Computed values

CeK<sub>2</sub>Si<sub>3</sub>O<sub>9</sub> in #176 by DFT-r2SCAN → ⟨V<sub>Bader</sub>⟩(K) 21.3 Å3, ⟨V<sub>Bader</sub>⟩(Ce) 15.8 Å3, ⟨V<sub>Bader</sub>⟩(Si) 2.8 Å3, ⟨V<sub>Bader</sub>⟩(O) 17.9 Å3
C<sub>14</sub>H<sub>12</sub>ClIN<sub>2</sub>O<sub>3</sub> in #2 by r2SCAN+SOC → spin splitting ΔE<sub>VB</sub> 0.00 meV, linear-in-k valence-band spin-splitting parameter 0.00 eV Å, conduction-band spin splitting Δ<sub>c</sub> 0.00 meV, conduction-band spin-splitting coefficient α 0.00 eV Å
Mg(H<sub>2</sub>PO<sub>4</sub>)<sub>2</sub>·2H<sub>2</sub>O in #14 by r2SCAN+rVV10 → Pugh's ratio B/G 1.74, longitudinal wave speed c<sub>L</sub> 6.29 km s⁻¹, transverse elastic wave velocity v<sub>t</sub> 3.59 km s⁻¹, average sound velocity 3.99 km s⁻¹, T<sub>D</sub> 577 K, lower limit of lattice thermal conductivity 1.8 W/(m·K)
ZrSc<sub>2</sub> in #15 by DFT-r2SCAN → DOS(E<sub>F</sub>) 1.10 per eV per atom
K<sub>2</sub>Cs<sub>2</sub>OBr<sub>2</sub> in #139 by r2SCAN+rVV10 → nearest-neighbour K–O distance 2.62 Å, nearest-neighbour Cs–O distance 2.75 Å, nearest-neighbour K–Br distance 3.47 Å
MgNaSbCl<sub>6</sub> in #163 by DFT-r2SCAN → r2SCAN-calculated gap in the absence of spin-orbit effects 3.69 eV
C<sub>12</sub>H<sub>10</sub>Cl<sub>2</sub>CuN<sub>2</sub>O<sub>5</sub> in #2 by r2SCAN+rVV10 → N 2p electron count per atom (filled states) 3.5, occupied N 2p band centre relative to the VBM -5.13 eV, H 1s electron count per atom (filled states) 0.5, occupied H 1s band centre relative to the VBM -6.71 eV, Cu 3d electron count per atom (filled states) 9.3, occupied Cu 3d band centre relative to the VBM -2.23 eV
Ba2HfNbN4 in P4mm by DFT-r2SCAN → unsigned quadrupole coupling constant (QCC) of Nb 80.2 MHz, highest ν<sub>NQR</sub>(Nb) 13.4 MHz
La3Pt2Si2N3 in I4/mmm by DFT-r2SCAN → formation energy -1.40 eV atom⁻¹
K2MnCr2Te6 in C2/m by r2SCAN+rVV10 → mean Bader charge on potassium atoms 0.79 e, mean Bader charge on manganese atoms 0.92 e, mean Bader charge on chromium atoms 1.04 e, mean Bader charge on tellurium atoms -0.76 e
Co<sub>4</sub>BP<sub>3</sub> in #6 by DFT-r2SCAN → B-site V<sub>zz</sub> -0.92 ×10²¹ V/m², boron electric field gradient (EFG) asymmetry parameter 0.67, unsigned quadrupole coupling constant (QCC) of B 0.907 MHz, highest ν<sub>NQR</sub>(B) 0.486 MHz
V<sub>2</sub>YbRb<sub>3</sub>O<sub>8</sub> in #164 by DFT-r2SCAN → nearest-neighbour V–O distance 1.65 Å, nearest-neighbour Yb–O distance 2.22 Å, nearest-neighbour Rb–O distance 2.73 Å
strontium yttrium hafnium arsenide (Sr$_{2}$YHfAs$_{4}$) in #10 by r2SCAN+rVV10 → Y 4d electron count per atom (filled states) 2.0, Hf 5d electron count per atom (filled states) 2.7, As 4s electron count per atom (filled states) 1.6, mean energy of the filled arsenic 4s states measured from the Fermi level -9.73 eV, As 4p electron count per atom (filled states) 4.2, mean energy of the filled arsenic 4p states measured from the Fermi level -1.61 eV
Bi<sub>2</sub>Ag<sub>2</sub>CaSr in #164 by r2SCAN+rVV10 → ⟨V<sub>Bader</sub>⟩(Sr) 21.1 Å3, ⟨V<sub>Bader</sub>⟩(Ca) 14.9 Å3, ⟨V<sub>Bader</sub>⟩(Ag) 26.0 Å3, ⟨V<sub>Bader</sub>⟩(Bi) 39.8 Å3
AuZn2Sn in Cm by DFT-r2SCAN → lightness (L*) 88, CIE a* 0.00, b* coordinate in CIELAB colour space 2, chroma in the CIE L*a*b* colour space 2
caesium tetrachloroferrate(III) in #62 by r2SCAN+U+rVV10 → Cs-site V<sub>zz</sub> -3.72 ×10²¹ V/m², cesium electric field gradient (EFG) asymmetry parameter 0.08, unsigned quadrupole coupling constant (QCC) of Cs 0.309 MHz, highest ν<sub>NQR</sub>(Cs) 0.066 MHz, Fe-site V<sub>zz</sub> -1.05 ×10²¹ V/m², iron electric field gradient (EFG) asymmetry parameter 0.37
LaIrIn in P-62m by DFT-r2SCAN → nearest-neighbour Ir–In distance 2.80 Å, nearest-neighbour La–Ir distance 3.10 Å
ZnNi<sub>4</sub>Sb in #12 by DFT-r2SCAN → DOS(E<sub>F</sub>) 0.62 per eV per atom
Sr2AgBiS4 in P2/m by r2SCAN+rVV10 → density-of-states mass of conduction electrons 0.85 m_0, effective conduction band density of states (300 K) 2e+19 cm^-3, energy difference between the first and second conduction bands 0.91 eV, valence-band hole effective mass 0.73 m_0, density of states effective mass of holes 1.3 m_0, VB effective density of states at 300 K 3.5e+19 cm^-3
Sr$_{2}$Eu(PO$_{4}$)$_{2}$ in #166 by DFT-r2SCAN → Eu 5d electron count per atom (filled states) 0.7, occupied Eu 5d band centre relative to the VBM -7.62 eV, Eu 4f electron count per atom (filled states) 7.0, occupied Eu 4f band centre relative to the VBM -0.11 eV, P 3p electron count per atom (filled states) 1.0, occupied P 3p band centre relative to the VBM -9.66 eV
PdMn<sub>2</sub>Cs<sub>4</sub>F<sub>12</sub> in #141 by DFT-HSE06 → magnitude of the largest Mn magnetic moment within atomic spheres 3.24 μB
Cu<sub>2</sub>SrBaAs<sub>4</sub> in #38 by DFT-r2SCAN → absorptive part of the interband relative permittivity at 3 eV 10, absorptive part of the interband relative permittivity at 5 eV 7.8
VB<sub>3</sub> in #166 by DFT-r2SCAN → ⟨V<sub>Bader</sub>⟩(V) 8.3 Å3, ⟨V<sub>Bader</sub>⟩(B) 7.6 Å3
CrInFeF<sub>6</sub> in #5 by r2SCAN+U → elastic constant C<sub>44</sub> 10.6 GPa, elastic constant C<sub>55</sub> 9.9 GPa, elastic constant C<sub>66</sub> 3.0 GPa, elastic constant C<sub>15</sub> -3.6 GPa, elastic constant C<sub>25</sub> 3.9 GPa, elastic constant C<sub>35</sub> 0.0 GPa
Sc3Co3Ga8 in Immm by DFT-r2SCAN → largest spin magnetic moment in an atom-centered sphere 1.73 μB
Sr2Pd6GeSb in C2/m by DFT-r2SCAN → lightness (L*) 76, CIE a* 0.00, b* coordinate in CIELAB colour space -1, chroma in the CIE L*a*b* colour space 1
Hf4SnS8 in R-3m by DFT-r2SCAN → absorptive part of the interband relative permittivity at 0.5 eV 10, absorptive part of the interband relative permittivity at 0.75 eV 2.4, absorptive part of the interband relative permittivity at 1 eV 0.77, absorptive part of the interband relative permittivity at 1.25 eV 1.0, absorptive part of the interband relative permittivity at 1.5 eV 1.2, absorptive part of the interband relative permittivity at 2 eV 0.97
Na3PtH4 in Cmcm by DFT-r2SCAN → N_5d(E<sub>F</sub>) of Pt in states/(eV·Pt atom) 0.088, N_1s(E<sub>F</sub>) of H in states/(eV·H atom) 0.033
Ac<sub>2</sub>Ce<sub>2</sub>O<sub>7</sub> in #227 by DFT-r2SCAN → Ce-site V<sub>zz</sub> 28.6 ×10²¹ V/m², cerium electric field gradient (EFG) asymmetry parameter 0.00, Ac-site V<sub>zz</sub> -28.6 ×10²¹ V/m², actinium electric field gradient (EFG) asymmetry parameter 0.00
GaYTl<sub>2</sub>I<sub>6</sub> in #146 by r2SCAN+rVV10 → mean atomic volume 42.4 Å³/atom
Ni6Cu5Ga in Immm by DFT-r2SCAN → net magnetization 0.00 μ_B/atom
CaAsP in #9 by r2SCAN shifted to the HSE06 gap → calculated offset of the absorption onset above the band gap 0.24 eV, direct absorption onset at α = 10 μm⁻¹ 1.82 eV, optical absorption coefficient for vertical transitions at a wavelength of 589 nm 14 per μm, theoretical maximum power conversion efficiency of a 0.5 μm thick solar cell from direct absorption 24.5 %